First-principles data

- C7H20Cl3CoN4O5 (#7): r2SCAN+rVV10 formation enthalpy -0.4 eV per atom
- La2PtGa (P21/m): r²SCAN formation enthalpy -0.9 eV per atom
- NbPd5As (P4/mmm): r²SCAN formation enthalpy -0.4 eV per atom
- Na3Ho2ScTe6 (#12): r2SCAN+rVV10 formation enthalpy -1.5 eV per atom
- TlMnSbCl6 (#149): r2SCAN+U+rVV10 formation enthalpy -1.2 eV per atom
- CsFe2PdCl8 (#12): r2SCAN+U+rVV10 formation enthalpy -1.1 eV per atom
- Zr2GaP (#63): r²SCAN formation enthalpy -1.1 eV per atom
- Ti3NbMn4 (#47): r²SCAN formation enthalpy -0.1 eV per atom
- Ba6RhIn2 (#14): r²SCAN formation enthalpy -0.4 eV per atom
- Ti3Co4In (P4/mmm): r²SCAN formation enthalpy -0.3 eV per atom
- Tl2CrPuS4 (P2/m): r²SCAN formation enthalpy -1.1 eV per atom
- Y3Ni4Ga2 (#12): r²SCAN formation enthalpy -0.6 eV per atom
- Sr2Cu(HSeO3)2(SeO3)2 (P-1): r2SCAN+U formation enthalpy -1.5 eV per atom
- SrCaPd2As2 (#164): r²SCAN formation enthalpy -1.1 eV per atom
- SrRh2Al8 (#55): r²SCAN formation enthalpy -0.6 eV per atom
- KHgBr2Cl (#11): r2SCAN+rVV10 formation enthalpy -1.2 eV per atom
- ScMgPd4Ga2 (#166): r²SCAN formation enthalpy -0.8 eV per atom
- K4MnRu4(CO3)8·8H2O (#2): r2SCAN+U+rVV10 formation enthalpy -1.4 eV per atom
- Tl3Nd2DyS6 (#12): r2SCAN+rVV10 formation enthalpy -1.7 eV per atom
- Ca3Mg3Zn (#11): r²SCAN formation enthalpy -0.1 eV per atom
- BaBi2Sb (#12): r2SCAN+rVV10 formation enthalpy -0.6 eV per atom
- Sr2LaAl2O7 (#139): r²SCAN formation enthalpy -3.2 eV per atom
- K3Cu2CoF9 (#123): r2SCAN+U formation enthalpy -2.5 eV per atom
- BaSrCuGe3 (#69): r²SCAN formation enthalpy -0.6 eV per atom